pristine Cu(111), surface Cu atom (bonded to 9 Cu, and to N of the adsorbate; 0.2 Å above the adsorbate-free surface's top heavy atom; one of 2 alike) beside the adsorbed product of the step SiH3(NiPr2) → SiH3* + NiPr2*, surface coverage 1.14 nm⁻² by r²SCAN on r²SCAN+rVV10 geometries (remark: the product may have lower forms) -> initial-state Bader charge of Cu (no core hole) 0.19 e, Bader charge on Cu in the core-hole state, including the charge of the hole 0.68 e